crystal  symmetry  system  theory  remark  result
4H-SiC  #186  Fe(i) center, lowest-energy configuration for each charge state  DD-r2SCAN  not checked against measurements  (+1/0) CTL above the VBM 2.06 eV; ∂(ε(+1/0) − E_VBM)/∂P 2 meV/GPa; pressure derivative of the (+1/0) level depth below the conduction-band minimum 1 meV/GPa
ferroelectric orthorhombic HfO2  -  Cu(Hf) center  HSE  less sure for a partly filled d or f shell; the host's gap may be too narrow; this method missed its lab check  (+1/-1) CTL above the VBM 1.19 eV; (+1/-1) CTL below the CBM 4.88 eV; (-1/-2) CTL above the VBM 1.47 eV; (-1/-2) CTL below the CBM 4.60 eV; (-2/-3) CTL above the VBM 4.18 eV; (-2/-3) CTL below the CBM 1.89 eV
2H-WSe2  #194  Bi(W) center  DD-RSH-CAM  spin-orbit coupling matters here, and is left out; a charge may not be stable; a lower state may be missing; this method missed its lab check  (-1/-2) CTL above the VBM 1.24 eV; (-1/-2) CTL below the CBM 0.27 eV